ZnNiIrBa [R3m], point defect Mg_Zn, 1 in 8 by GGA-PBEsol => substitution energy E_sub 0.56 eV
AlFeSi [I4mm], neutral point defect Fe_Si, 27-atom cell, from the pure elements by AM05 (remark: doubtful: it includes the strain energy of another functional's geometry) => formation energy E_f 0.34 eV
ordered Na0.5Li0.5BeAs [P-3m1] by HSE => calculated energy band gap 2.00 eV
AgBi2S3Cl [P21/m], (010) surface, 6.0 Å film by GGA-PBEsol => calculated lowest direct bandgap 1.017 eV
α-copper gallium oxide, (10-10)-oriented surface, 4.3 Å film by GGA-PBEsol => vacuum work function 5.48 eV
CuAgF6 [R-3], (11-20)-oriented surface, 10.5 Å film by HSE (remark: doubtful) => max. atomic spin moment m_s 1.240 Bohr magnetons
Bi3Ba4KO [I4/mcm], neutral point defect Va_O, 36-atom cell by r2SCAN+rVV10 => calculated largest eigenvalue gap in the neighborhood of the Fermi level 0.367 eV, calculated HOMO-LUMO gap 0.000 eV
SrTeF6 [C2/m], (100)-oriented surface, 13.4 Å film by r²SCAN => ionization potential (IP) 7.18 eV